First-principles data

We ran r²SCAN+rVV10 on the reaction H2O(g) → OH* + H* (dissociative adsorption) at two neighbouring top atoms (bare Si and bare Si) on otherwise H-passivated 4H-SiC(0001) (0.98 nm² cell) and found that its r(O-Si), bond formed, in the product geometry is 1.64 Å and its r(H-Si), bond formed, in the product geometry is 1.49 Å.